At the ωB97X-D3(BJ) level, the reaction of MoO(OH)Cl3 with H2O to form MoO(OH)2Cl2 and HCl in the gas phase shows a Mo–O internuclear separation for the new bond in the first-listed product of 1.85 Å, a Mayer bond order (MBO) of the newly formed Mo–O bond in the first product of 1.11, a charge on Mo in the first product from Hirshfeld population analysis of 0.92 e, a length of the new hydrogen–chlorine bond in the second reaction product of 1.28 Å and a Mayer bond order of the new H-Cl bond in the second product of 0.99.